First-principles data

CmO2 [Fm-3m], (110) surface, 9.5 Å film by DFT-PBEsol → mean NN distance 2.267 Å, slab thickness between the outermost nuclei 7.542 Å, shortest interatomic distance 2.219 Å